Calculated properties

orthorhombic BaSrGa4Te8 in C222
functional: PBE0
remark: doubtful: it includes the strain energy of another functional's geometry
energy of mixing ΔE_mix (reference states: SrGa2Te4 and BaGa2Te4, both in space group Cccm): 0.773 meV/atom